Task: estimate the RPBE//r2SCAN+rVV10 result for the reaction O(g) → O(surface) on rearranged form of bare C54-TiSi2(001), after adsorbing 15.3 O per nm² (1.57 nm² cell) (remark: not checked against measurements; a rebuilt layer, which a real surface needn't reach).
Answer: mean reaction energy (from zero up to this coverage) -6.53 eV

Q: What does r2SCAN+rVV10 give for the reaction Zn-O + NH3 → Zn-NH2 + H-O of one molecule with one Zn-O bond in non-crystalline ZnSnO3 (at one 2.01 Å bond chosen for a low-lying TS, where the attacked Zn has 4 O neighbors and the leaving O has 2 Sn and 1 Zn, at 98° and 132° to the bond) (remark: this method missed its lab check on reaction energies; a learned potential made the glass; other bonds change too; the search is unsure in glasses with a metal; the energy may include a settling of the glass)?
A: The free energy of reaction (each gas at 1 bar, 25 °C) is 1.12 eV, the free energy of reaction (each gas at 1 bar, 400 °C) is 1.78 eV and the free energy of reaction (each gas at 1 bar, 900 °C) is 2.60 eV.